At the r²SCAN level, Co25Si9 [P-3, No. 147] shows a mean atomic volume of 10.7 Å3/atom.
At the r²SCAN level, Pd5GeSb [P4/mmm, No. 123] shows a real part of the dielectric constant at a wavelength of 633 nm of -4.7 and an absorptive part ε2 of the complex permittivity for 633 nm light of 18.
At the r²SCAN level, K3YSc2S6 [C2/m, No. 12] shows a computed Eg^dir of 2.79 eV.
At the r²SCAN level, Y2HfRh2 [P4/mbm, No. 127] shows an average interband dielectric loss factor ε″ over the 800–2500 nm band of 43.
According to r²SCAN + spin-orbit coupling, KLiSrCl4 [P21/m, No. 11] has a spin-orbit-induced spin splitting in the valence band of 0.00 meV, a valence-band spin-splitting coefficient α of 0.00 eV Å, a spin-orbit-induced spin splitting in the conduction band of 0.00 meV and a spin-splitting coefficient α for conduction electrons of 0.00 eV Å.
At the r²SCAN+rVV10 shifted to the HSE06 gap level, Pu2BrCl8 [P-1, No. 2] shows a n(589 nm) at 45° from c of 1.98, a n(589 nm) at 53° from c of 2.19 and a real part of the refractive index at 589 nm with the electric field 46° off the b axis of 2.87.
At the r²SCAN shifted to the HSE06 gap level, Li2SnS3 [C2/c, No. 15] shows a computed excess of the optical onset over the energy gap of 0.44 eV, a direct absorption onset at α = 10 μm⁻¹ of 3.31 eV, an α_direct at λ = 589 nm of 0.00 per μm and a photovoltaic efficiency limit of a 0.5 μm film from direct optical transitions of 7.7 %.
According to r²SCAN, Ba2MgAg3Sn4 [P-4m2, No. 115] has a mean atomic volume of 27.3 Å3/atom.
At the r²SCAN level, Zr3Cu4Si2 [P-62m, No. 189] shows a n(Zr 4d) per atom summed over filled states of 3.3, a DOS-weighted average of E − EF over occupied Zr 4d states of -2.47 eV, a n(Cu 3d) per atom summed over filled states of 9.7, a DOS-weighted average of E − EF over occupied Cu 3d states of -3.47 eV, a n(Si 3p) per atom summed over filled states of 3.2 and a DOS-weighted average of E − EF over occupied Si 3p states of -3.31 eV.
According to r²SCAN+rVV10, CsPdH [Cmcm] has a Vzz at the Cs nucleus of -8.93 ×10²¹ V/m², an asymmetry parameter of the electric field gradient at Cs of 0.60, a magnitude of the Cs quadrupole coupling constant of 0.740 MHz, a highest Cs NQR frequency of 0.153 MHz, a Vzz at the H nucleus of -0.62 ×10²¹ V/m² and an asymmetry parameter of the electric field gradient at H of 0.62.
According to r²SCAN+rVV10, C8H20F6N4O6PRh2 [P-1] has a n(N 2p) per atom summed over filled states of 4.0, a normalized first moment of the occupied N 2p projected density of states about the VBM of -5.30 eV, a n(H 1s) per atom summed over filled states of 0.5, a normalized first moment of the occupied H 1s projected density of states about the VBM of -6.29 eV, a n(Rh 4d) per atom summed over filled states of 7.5 and a normalized first moment of the occupied Rh 4d projected density of states about the VBM of -2.09 eV.
According to r²SCAN, ZnPtTaO6 [P42nm, No. 102] has a magnetisation μ0M of 0.12 T and an electron spin polarisation at εF of -71 %.
At the r²SCAN level, Hf2CoRh [P4/mmm] shows an unsigned on-site spin magnetic moment (Co, w/ SOC) of 1.57 μ_B.
According to r²SCAN, LaIr2 [Fd-3m] has an unscreened Drude plasma energy of 2.58 eV, a first (lowest) plasmon energy of 12.73 eV, a −Re(ε)/Im(ε) at a wavelength of 633 nm of 0.60, a fraction of incident sunlight absorbed by an opaque specimen of 35 %, a T_lum (film thickness 10 nm) of 19 % and an average interband dielectric loss factor ε″ over the 800–2500 nm band of 64.
According to r²SCAN, 6H-Ba3InIr2O9 has a ρλ figure of merit along the worst transport axis of 357 ×10⁻¹⁶ Ω m².
At the r²SCAN level, Mg2Pd5As [Pbam] shows an average interband dielectric loss factor ε″ over the 800–2500 nm band of 42.